Calculated properties

| crystal | symmetry | case | functional | remark | result | experiment |
|---|---|---|---|---|---|---|
| ordered W0.5Mo0.5SSe | No. 187 | -1.5% biaxial strain in the (0001) plane | PBE+D3(BJ) | without LO-TO splitting | highest Γ-point phonon frequency 432 cm-1 | - |
| ordered Ga0.25In0.75Sb | No. 38 | - | SevenNet-l3i5 (machine-learned potential) | - | average volume per atom 35.0 Å3/atom | - |
| SnSi3 | P-4m2 | on the lattice of Si3Ge | DFT (PBEsol) | - | lowest q = 0 optical phonon frequency ν_opt (minus sign if imaginary) 21.87 cm-1 | - |
| intermetallic Fe3Ni5 | No. 25 | - | DFT-LDA | - | magnetic moment 1.35 μB/atom | - |
| zinc metastannate | No. 161 | - | DFT (r2SCAN) | - | lowest q = 0 optical phonon frequency ν_opt (minus sign if imaginary) 109.9 cm-1; average high-frequency dielectric constant 4.325; n_avg (long-wavelength limit, mean over directions) 2.080 | - |
| hexagonal chromium disilicide | - | -2.25% biaxial strain in the (0001) plane | DFT-LDA | - | lowest q = 0 optical phonon frequency ν_opt (minus sign if imaginary) 215.8 cm-1 | - |
| PbMgGe2N4 | No. 8 | at 2 GPa | revTPSS | - | m_e* 0.57 m_0 | - |
| GeBi2S2Te2 | I-4m2 | at 8 GPa | DFT (PBE) | - | unit-cell parameter a 5.763 angstrom; c 10.57 angstrom; density 7.662 g/cm^3; mean nearest-neighbor separation 2.731 angstrom; minimum first-shell distance around Bi 2.740 angstrom; longest center-to-vertex distance in the Bi coordination polyhedron 3.166 angstrom | - |
| ordered Hf0.25Zr0.75O2 | No. 12 | at 16 GPa | DFT (r2SCAN) | - | longest center-to-vertex distance in the Hf coordination polyhedron 2.150 angstrom; volumetric change -5.299 % | - |
| intermetallic Ti2CuAl | No. 123 | - | DFT (PBEsol) | - | density of states within about 0.2 eV of the Fermi energy 1.227 states/eV per atom; mean Fermi speed 2.867 10⁵ m/s; maximum spin magnetic moment on a single atom 0.001 μB | - |
| zinc-blende InP | F-43m | +2% uniaxial strain along [111] | DFT (PBEsol) | - | m_e* 0.04 m_0 | unstrained InP (F-43m): electron mass = 0.077 m_e (conductivity) |
| ScInGa2O6 (scandium indium gallium oxide) | No. 8 | +1% biaxial strain in the (001) plane | DFT (PBE) | - | unit-cell parameter a 13.03 angstrom; lattice parameter b 3.269 angstrom; c 6.101 angstrom; density 5.202 g/cm^3; mean nearest-neighbor separation 1.957 angstrom; minimum first-shell distance around O 1.908 angstrom | - |